| Formula | Symmetry | System | Theory | Remark | Result |
|---|---|---|---|---|---|
| CrMn2Al5 | I4/mmm | - | RPA@PBEsol | doubtful: it includes the strain energy of another functional's geometry | formation energy -0.2 eV/atom |
| SnSSe | P63mc | - | rev-vdW-DF2 | - | conduction-band effective mass 0.28 m₀ |
| Mn3CuAl4 | Pmmm | (001) biaxial strain, ε = -2.4% | PBEsol | - | computed VBM–CBM gap 0.0 eV |
| Cd2Hg3Se2TeS2 | Pm | at 1.5 GPa | r²SCAN | - | volume per atom 28 Å^3/atom |
| Sr2GaSe4 | P2_1/c | - | PBEsol | - | bulk modulus K 36 GPa |
| Cs3K2AuBi2 | R-3m | - | r²SCAN | - | volume per atom 43 Å^3/atom |
| Mg2Zn3STe4 | R3m | - | MS2 | - | computed direct gap Eg,dir 0.992 eV |
| BaMoWO6 | P-31m | - | PBEsol | doubtful: a missing or small moment may come from starting with too little spin, or none | magnetization M 0.1 Bohr magnetons per atom |